DFT results

Ga2InMg9 in P4/mmm, tetragonal | SG4 | enthalpy of formation -0.09 eV/atom
AgAu4Ba2Cd2Zn in C222, orthorhombic | LDA (remark: doubtful: it includes the strain energy of another functional's geometry) | enthalpy of formation -0.43 eV/atom
AgCu3Sr2Te4 in C222, orthorhombic | HSE06 | enthalpy of formation -0.81 eV/atom
CaAuAgIn in F-43m | r2SCAN+SOC | enthalpy of formation -0.49 eV/atom
SrAu2Cd in R-3m | HSE06 | enthalpy of formation -0.54 eV/atom
BrClF2Pb2 in P4mm, tetragonal | PET-MAD-S 1.6 (machine-learned potential) | enthalpy of formation -2.00 eV/atom
Cu2InPt in I-4m2, tetragonal | LDA | enthalpy of formation -0.23 eV/atom
Al4Ga3InSb8 in R3m, rhombohedral | LDA (remark: doubtful: it includes the strain energy of another functional's geometry) | enthalpy of formation -0.15 eV/atom